Simulation summary

r2SCAN+rVV10 run on AlN (amorphous), reaction Al-N + H2O → Al-OH + H-N of one molecule with one Al-N bond, at one 1.86 Å bond picked for a low product, with the attacked Al bonded to 4 N, and the leaving N to 4 Al at angles of 94°, 101° and 139° to the bond, in the product (remark: a learned potential made the glass; other bonds change too; the molecule falls apart with no barrier; the attacked bond doesn't fully break) finished: distance from the attacked Al to the leaving N = 1.96 Å, distance from the attacked Al to the molecule's O = 1.93 Å, distance from the molecule's O to the transferred H = 3.44 Å, distance from the leaving N to the transferred H = 1.03 Å